DFT results

Calculations on K2LiGeCl5 (Cmc21) with r2SCAN+rVV10 yield an electron DOS effective mass of 3.6 m_0, a N_C (300 K) of 1.7e+20 cm⁻³, a ΔE to next CB of 0.05 eV, a m_h* of 2.3 m_0, a hole DOS mass m_dh of 3.7 m_0 and a 300 K effective density of valence-band states N_V of 1.8e+20 cm⁻³.

With r2SCAN+rVV10, we obtain for monoclinic C11H13N5NiOS4 (P21, monoclinic) an electron DOS effective mass of 5.7 m_0, a N_C (300 K) of 3.4e+20 cm⁻³, a ΔE to next CB of 0.01 eV, a m_h* of 20 m_0, a hole DOS mass m_dh of 12 m_0 and a 300 K effective density of valence-band states N_V of 1e+21 cm⁻³.

With r2SCAN, we obtain for monoclinic calcium carbodiimide (P21/c, monoclinic) an electron DOS effective mass of 4.8 m_0, a N_C (300 K) of 2.6e+20 cm⁻³, a ΔE to next CB of 0.00 eV, a m_h* of 4.5 m_0, a hole DOS mass m_dh of 7.9 m_0 and a 300 K effective density of valence-band states N_V of 5.6e+20 cm⁻³.

Calculations on triclinic CsPaH2Cl8 (P-1, triclinic) with r2SCAN+rVV10 yield an electron DOS effective mass of 29 m_0, a N_C (300 K) of 4e+21 cm⁻³, a ΔE to next CB of 0.26 eV, a m_h* of 5.9 m_0, a hole DOS mass m_dh of 8.8 m_0 and a 300 K effective density of valence-band states N_V of 6.6e+20 cm⁻³.

With r2SCAN+rVV10, we obtain for monoclinic K2NaScCl6 (P21/c, monoclinic) an electron DOS effective mass of 10 m_0, a N_C (300 K) of 8.5e+20 cm⁻³, a ΔE to next CB of 0.00 eV, a m_h* of 16 m_0, a hole DOS mass m_dh of 22 m_0 and a 300 K effective density of valence-band states N_V of 2.6e+21 cm⁻³.

Calculations on triclinic C12H26N8O10Pt (P-1, triclinic) with r2SCAN+rVV10 yield an electron DOS effective mass of 4.1 m_0, a N_C (300 K) of 2.1e+20 cm⁻³, a ΔE to next CB of 0.16 eV, a m_h* of 13 m_0, a hole DOS mass m_dh of 11 m_0 and a 300 K effective density of valence-band states N_V of 9.4e+20 cm⁻³.

Calculations on orthorhombic LiCl·H2O (Cmcm, orthorhombic) with r2SCAN yield an electron DOS effective mass of 0.48 m_0, a N_C (300 K) of 8.3e+18 cm⁻³, a ΔE to next CB of 1.87 eV, a m_h* of 2.5 m_0, a hole DOS mass m_dh of 6.3 m_0 and a 300 K effective density of valence-band states N_V of 4e+20 cm⁻³.

Calculations on triclinic C24H48N2O2 (P-1, triclinic) with r2SCAN+rVV10 yield an electron DOS effective mass of 2.9 m_0, a N_C (300 K) of 1.2e+20 cm⁻³, a ΔE to next CB of 0.04 eV, a hole DOS mass m_dh of 15 m_0, a 300 K effective density of valence-band states N_V of 1.5e+21 cm⁻³ and an energy separation ΔE to the next valence band of 0.42 eV.

With r2SCAN, we obtain for monoclinic LiGd2OsO6 (P21/c, monoclinic) an electron DOS effective mass of 10 m_0, a N_C (300 K) of 8.2e+20 cm⁻³, an energy offset of the next same-spin conduction band of 0.00 eV, a m_h* of 10 m_0, a hole DOS mass m_dh of 11 m_0 and a 300 K effective density of valence-band states N_V of 9.5e+20 cm⁻³.

Calculations on orthorhombic silver zinc iodide (Pmn21, orthorhombic) with r2SCAN+rVV10 yield an electron DOS effective mass of 0.25 m_0, a N_C (300 K) of 3.2e+18 cm⁻³, a ΔE to next CB of 0.73 eV, a m_h* of 1.3 m_0, a hole DOS mass m_dh of 1.5 m_0 and a 300 K effective density of valence-band states N_V of 4.5e+19 cm⁻³.

With r2SCAN+U, we obtain for trigonal Ba2Co2F11 (P32, trigonal) an electron DOS effective mass of 22 m_0, a N_C (300 K) of 2.5e+21 cm⁻³, an energy offset of the next same-spin conduction band of 0.00 eV, an energy offset to the CBM of the other spin channel of 0.38 eV, a hole DOS mass m_dh of 16 m_0 and a 300 K effective density of valence-band states N_V of 1.6e+21 cm⁻³.

With r2SCAN+rVV10, we obtain for orthorhombic Rb2PdI2Br2 (Pmm2, orthorhombic) an electron DOS effective mass of 1.1 m_0, a N_C (300 K) of 3e+19 cm⁻³, a ΔE to next CB of 3.99 eV, a m_h* of 2.2 m_0, a hole DOS mass m_dh of 4.9 m_0 and a 300 K effective density of valence-band states N_V of 2.7e+20 cm⁻³.

Calculations on triclinic C16H11ClN2OS2 (P-1, triclinic) with r2SCAN+rVV10 yield an electron DOS effective mass of 5.9 m_0, a N_C (300 K) of 3.6e+20 cm⁻³, a ΔE to next CB of 0.11 eV, a m_h* of 20 m_0, a hole DOS mass m_dh of 12 m_0 and a 300 K effective density of valence-band states N_V of 1.1e+21 cm⁻³.

Calculations on monoclinic (C2H6OS)(CHBr3) (Cc, monoclinic) with r2SCAN+rVV10 yield an electron DOS effective mass of 5.2 m_0, a N_C (300 K) of 3e+20 cm⁻³, a ΔE to next CB of 0.04 eV, a m_h* of 6.8 m_0, a hole DOS mass m_dh of 6.6 m_0 and a 300 K effective density of valence-band states N_V of 4.2e+20 cm⁻³.

With r2SCAN, we obtain for Ba4PtRe2O12 (C2/m) an electron DOS effective mass of 1.6 m_0, a N_C (300 K) of 4.9e+19 cm⁻³, a ΔE to next CB of 0.32 eV, a m_h* of 3.3 m_0, a hole DOS mass m_dh of 9.0 m_0 and a 300 K effective density of valence-band states N_V of 6.7e+20 cm⁻³.

Calculations on monoclinic FeSCl7 (P21/c, monoclinic) with r2SCAN+U+rVV10 yield an electron DOS effective mass of 10 m_0, a N_C (300 K) of 8e+20 cm⁻³, an energy offset of the next same-spin conduction band of 0.00 eV, a m_h* of 20 m_0, a hole DOS mass m_dh of 13 m_0 and a 300 K effective density of valence-band states N_V of 1.2e+21 cm⁻³.